Formula; Symmetry; Case; Functional; Result
Fe2RhPd; P4/mmm; -; r²SCAN+rVV10; "density of states within about 0.4 eV of the Fermi level 0.611 states/eV per atom; largest spin moment on one atom 3.386 μB"
RhCo6Ni; P4/mmm; -; GGA-PBEsol; "density of states within about 0.4 eV of the Fermi level 1.243 states/eV per atom; spin polarisation near the Fermi level -45.53 %; largest spin moment on one atom 1.655 μB"
ZrRu; Cmcm; -; HSE; density of states within about 0.4 eV of the Fermi level 0.420 states/eV per atom
Ta3MoS7Se; R3m; neutral Mo-on-Ta antisite (site 2 of 3), 36-atom cell; r²SCAN+D3(BJ); density of states within about 0.4 eV of the Fermi level 0.474 states/eV per atom